Simulation summary

Compound	Theory	Mean density of states in a window of roughly ±0.2 eV centred on EF [states/eV per atom]	avg. Fermi velocity vF [10⁵ m/s]
NaCl-type TiB	DFT (PBE)	0.595	5.802